Simulation summary

a-In–Ga–Zn–O with cation ratio In:Ga:Zn = 1:4:1, In atom (neighbours O at 2.07, 2.12, 2.15, 2.16 and 2.26 Å; nearest metal Zn at 3.14 Å; 6.0 Å from the defect) at an O vacancy holding one H (charge 0; as H on metal; the missing O was bonded to 1 In, 2 Ga and 1 Zn; nearest metals Ga at 1.8 Å, Zn at 2.1 Å, In at 2.3 Å, Ga at 2.5 Å and Ga at 3.5 Å) | HSE06 on r2SCAN geometries (remark: not checked against measurements; a learned potential made the glass; it may ionize in a larger cell; this method's Ga and In couplings were 30 to 70% too small in two measured radicals; the isotropic part lacks core polarization; this form is never the stable one in HSE06) | a_iso(¹¹⁵In) 75.0 MHz | smallest-magnitude eigenvalue of the In-115 hyperfine matrix 75.0 MHz | principal ¹¹⁵In hyperfine coupling constant of intermediate magnitude 75.0 MHz | ¹¹⁵In A-tensor principal value (largest by absolute value) 76.0 MHz
indium gallium oxide (amorphous, 1 In per 2 Ga), In atom (neighbours O at 2.09, 2.11, 2.17 and 2.19 Å; H at 2.03 Å; nearest metal Ga at 2.90 Å; 1.8 Å from the defect) at an O vacancy holding one H (charge 0; as H on metal; the missing O was bonded to 2 In and 1 Ga; nearest metals In at 1.8 Å, Ga at 1.9 Å, In at 2.4 Å, Ga at 3.2 Å and Ga at 3.3 Å) | LAK on r2SCAN geometries (remark: not checked against measurements; a learned potential made the glass; it may ionize in a larger cell; the isotropic part lacks core polarization; this form is never the stable one in HSE06) | a_iso(¹¹⁵In) 483 MHz | smallest-magnitude eigenvalue of the In-115 hyperfine matrix 442 MHz | principal ¹¹⁵In hyperfine coupling constant of intermediate magnitude 449 MHz | ¹¹⁵In A-tensor principal value (largest by absolute value) 557 MHz